Computed values

ωB97M-V/SMD//B3LYP-D4 run on neutral aqueous hydrolysis of SiH3-F at the Si–F bond, associative reaction in pure water with 3 more waters included explicitly (remark: this method missed its lab check) finished: overall free-energy barrier ΔG‡ (25 °C, largest climb from the reactants or any earlier minimum) = 64.9 kJ/mol, log10 of the per-bond transition state theory rate in s⁻¹ at 25 °C in pure H2O = 1.4
ωB97M-V/SMD//B3LYP-D4 run on the aqueous oxidation of the Ge-H bond of GeH(GeH3)2-H (a cluster model of germanium) by H2O2, 6 further explicit waters, etchant at 1 mol/L, one-step oxidation (remark: this method missed its lab check; B3LYP-D4 and ωB97M-V disagree, so the saddle may be misplaced; probably too high, as this functional overestimates saddles with a long O-O bond; ωB97M-V's barriers for Ge and SiGe are far above those from measured etch rates) finished: overall free-energy barrier ΔG‡ (25 °C, largest climb from the reactants or any earlier minimum) = 159.7 kJ/mol, log10 of the reaction rate per bond in 1/s from the Eyring equation at 25 °C with 1 M etchant = -15.2, log_10 of the second-order transition-state theory rate constant per bond in M⁻¹ s⁻¹ (25 °C, dilute limit) = -15.2
ωB97M-V/C-PCM//B3LYP-D4 run on reaction of H3PO4 with SiF3–OSi(OH)2F (model compound for SiO2) that cleaves the Si–O linkage in aqueous solution, 3 additional explicit water molecules, 1 M etchant, associative pathway, not the lowest path found (remark: this method missed its lab check) finished: overall free-energy barrier ΔG‡ (25 °C, largest climb from the reactants or any earlier minimum) = 55.0 kJ/mol
DLPNO-CCSD(T)/CBS//B3LYP-D4 plus ωB97M-V/SMD solvation run on Si–Si bond scission in Si(SiH3)(OH)2-SiH3 (Si cluster model) by aqueous HF in the presence of HCl, microsolvated by 3 additional H2O, c(preassociated etchant) = 1 mol/L, associative path (remark: this method missed its lab check) finished: overall free-energy barrier ΔG‡ (25 °C, largest climb from the reactants or any earlier minimum) = 90.1 kJ/mol, base-10 logarithm of the per-bond Eyring rate in s⁻¹ at 25 °C and a pre-associated etchant concentration of 1 mol L⁻¹ = -3.0
ωB97M-V/SMD//B3LYP-D4 run on the aqueous cleavage of the Si-O bond of Si(OSiH3)(OH)2-OSiH3 (a cluster model of SiO2) by HF, no further explicit waters, etchant at 1 mol/L, associative path (remark: this method missed its lab check) finished: overall free-energy barrier ΔG‡ (25 °C, largest climb from the reactants or any earlier minimum) = 98.6 kJ/mol, log10 of the reaction rate per bond in 1/s from the Eyring equation at 25 °C with 1 M etchant = -4.5, log_10 of the second-order transition-state theory rate constant per bond in M⁻¹ s⁻¹ (25 °C, dilute limit) = -4.5
ωB97M-V/C-PCM//B3LYP-D4 run on Si–O bond-breaking reaction between H2O and the organosilicate low-k model compound Si(OSiH3)2(CH3)-OSiH3 in the aqueous phase, associative reaction in pure water with 3 more waters included explicitly (remark: this method missed its lab check) finished: overall free-energy barrier ΔG‡ (25 °C, largest climb from the reactants or any earlier minimum) = 123.5 kJ/mol, log10 of the per-bond transition state theory rate in s⁻¹ at 25 °C in pure H2O = -8.8
ωB97M-V/C-PCM//B3LYP-D4 run on neutral hydrolysis of the Si–C bond of the SiC or SiCO model cluster Si(CH2SiH3)(OH)2-CH2SiH3 in water, alternative associative route rather than the lowest found, in neat water with 3 additional explicit waters (remark: this method missed its lab check) finished: overall free-energy barrier ΔG‡ (25 °C, largest climb from the reactants or any earlier minimum) = 194.4 kJ/mol
ωB97M-V/SMD//B3LYP-D4 run on GaCl2(H2O)-AsH2 + H2O2 reaction in water (Ga–As bond oxidation, cluster model of GaAs), 1 M etchant, 3 extra explicit solvent waters, competing path to the lowest found, oxidation in multiple steps (remark: this method missed its lab check; probably too high, as this functional overestimates saddles with a long O-O bond; the metal has fewer neighbors than in many solids, so may react far more easily than its film; the metal may hold too few waters; ωB97M-V's barriers on metals are below measured ones) finished: overall free-energy barrier ΔG‡ (25 °C, largest climb from the reactants or any earlier minimum) = 109.3 kJ/mol
r2SCAN-D4/SMD//B3LYP-D4 run on combined attack of HF and H3O⁺ on an InF2(H2O)-OIn(OH)2(H2O) cluster representing In2O3 with In–O bond rupture in aqueous medium, with 3 extra waters treated explicitly, 1 mol L⁻¹ preassembled etchant, metal first coordinates the incoming group (remark: this method missed its lab check; rough, as its top isn't a saddle; the metal has fewer neighbors than in many solids, so may react far more easily than its film; the metal may hold too few waters; ωB97M-V's barriers on metals are below measured ones; forms with a further bridge, which can be much lower, were left out) finished: overall free-energy barrier ΔG‡ (25 °C, largest climb from the reactants or any earlier minimum) = 61.7 kJ/mol, base-10 logarithm of the per-bond Eyring rate in s⁻¹ at 25 °C and a pre-associated etchant concentration of 1 mol L⁻¹ = 2.0
PBE0-D3(BJ)/SMD//B3LYP-D4 run on the aqueous cleavage of the Si-Si bond of SiH(SiH3)(OH)-SiH3 (a cluster model of silicon) by HF, 3 further explicit waters, etchant at 1 mol/L, an alternative to the lowest path found, associative path (remark: this method missed its lab check) finished: overall free-energy barrier ΔG‡ (25 °C, largest climb from the reactants or any earlier minimum) = 90.7 kJ/mol
DLPNO-CCSD(T)/CBS//B3LYP-D4 plus ωB97M-V/SMD solvation run on aqueous Si(SiH3)3–Cl + F⁻ reaction (Si–Cl scission, cluster model of Si after halogen etching), no further explicit waters, etchant at 1 mol/L, direct path with no adduct (remark: this method missed its lab check; rough, as its top isn't a saddle; with so few waters the separated reactants lie too high, so the etchant seems too reactive) finished: overall free-energy barrier ΔG‡ (25 °C, largest climb from the reactants or any earlier minimum) = 21.9 kJ/mol, log10 of the reaction rate per bond in 1/s from the Eyring equation at 25 °C with 1 M etchant = 9.0
ωB97M-V/SMD//B3LYP-D4 run on H3PO4-assisted aqueous reaction Si(NHSiH3)(OSiH3)(OH)-OSiH3 + H2O (Si–O cleavage, Si oxynitride cluster model), 3 additional explicit water molecules, 1 M etchant, associative pathway, not the lowest path found (remark: this method missed its lab check) finished: overall free-energy barrier ΔG‡ (25 °C, largest climb from the reactants or any earlier minimum) = 87.4 kJ/mol
LC-ωPBE-D3(BJ)/SMD//B3LYP-D4 run on ethylenediamine-assisted hydrolysis of the Si–N bond in the silicon nitride cluster model Si(OH)3-NHSiH3 in aqueous solution, 3 additional explicit water molecules, 1 M etchant, associative mechanism (remark: this method missed its lab check; ωB97M-V's Si-N barriers are far below those from measured etch rates) finished: overall free-energy barrier ΔG‡ (25 °C, largest climb from the reactants or any earlier minimum) = 62.8 kJ/mol, log10 of the reaction rate per bond in 1/s from the Eyring equation at 25 °C with 1 M etchant = 1.8
r2SCAN-D4/SMD//B3LYP-D4 run on B–O bond scission by HF(aq) in the B(OH)F-OSi(OH)3 cluster model of borosilicate glass, 3 additional explicit water molecules, 1 M etchant, associative pathway, not the lowest path found (remark: this method missed its lab check) finished: overall free-energy barrier ΔG‡ (25 °C, largest climb from the reactants or any earlier minimum) = 52.1 kJ/mol
LC-ωPBE-D3(BJ)/SMD//B3LYP-D4 run on neutral Ge–Si bond hydrolysis in Ge(GeH3)(SiH3)(OH)–SiH3 (SiGe cluster model) in water, neat H₂O, 3 added explicit H₂O, direct route other than the lowest-lying one located, no intermediate adduct (remark: this method missed its lab check; rough, as a constrained structure stands in for a saddle; ωB97M-V's barriers for Ge and SiGe are far above those from measured etch rates) finished: overall free-energy barrier ΔG‡ (25 °C, largest climb from the reactants or any earlier minimum) = 181.7 kJ/mol
ωB97M-V/SMD//B3LYP-D4 run on HCl attack on Ge(OH)3-OH in water with cleavage of the Ge-O bond, microsolvated by 3 additional H2O, c(preassociated etchant) = 1 mol/L, associative path (remark: this method missed its lab check) finished: overall free-energy barrier ΔG‡ (25 °C, largest climb from the reactants or any earlier minimum) = 25.0 kJ/mol, base-10 logarithm of the per-bond Eyring rate in s⁻¹ at 25 °C and a pre-associated etchant concentration of 1 mol L⁻¹ = 8.4